DFT results

a shorted capacitor of monoclinic (P21/c) HfO2 (001) between O-ended RuO2(100) electrodes, 8 cation planes thick, clamped to the polar phase's lattice, twofold axis a along the polar phase's long axis, rutile RuO2 strained to fit the film, single domain; spin-polarized r2SCAN+rVV10 on geometries relaxed without spin (remark: not checked against measurements; an electrode reconstructed; an interface reacted; an energy is sensitive to spin; an electrode reconstructed in the reference capacitor); E(capacitor) − E(same capacitor, polar film): 12 meV per formula unit
metal–insulator–metal stack (P42/nmc Hf0.5Zr0.5O2 (100) film, TiN (111) electrodes with N termination, short-circuited), 8 cation planes thick, ordered alloy, clamped to the polar phase's lattice, pseudocubic indices, fourfold axis in the plane along the polar phase's long axis, rock-salt TiN strained to fit the film, abrupt single-domain model; PBEsol on r2SCAN+rVV10 geometries (remark: not checked against measurements; the film didn't stay uniform, so its phase and any polarization are only the starting ones; an electrode reconstructed; an electrode reconstructed in the reference capacitor); E(capacitor) − E(same capacitor, polar film): 49 meV per formula unit
shorted capacitor of monoclinic (P21/c) Hf0.5Zr0.5O2 (001) between Ta-ended TaN(111) electrodes, 8 cation planes thick, ordered alloy, clamped to the polar phase's lattice, twofold axis a along the polar phase's long axis, rock-salt TaN strained to fit the film, abrupt single-domain model; PBEsol with a finer k-mesh on r2SCAN+rVV10 geometries (remark: not checked against measurements; an electrode reconstructed in the reference capacitor); E(capacitor) − E(same capacitor, polar film): -40 meV per formula unit
Hf0.5Zr0.5O2(001) thin-film capacitor (monoclinic P21/c phase, Pt(110) electrodes, short-circuited), 8 cation planes thick, ordered alloy, clamped to the polar phase's lattice, twofold axis a along the polar phase's long axis, fcc Pt strained to fit the film, abrupt single-domain model; RPBE on r2SCAN+rVV10 geometries (remark: not checked against measurements; the electrode is strained by up to 5.7%; an electrode reconstructed; an electrode reconstructed in the reference capacitor); E(capacitor) − E(same capacitor, polar film): -86 meV per formula unit; energy relative to the polar capacitor attributable to the two interfaces plus the field: -0.12 J/m^2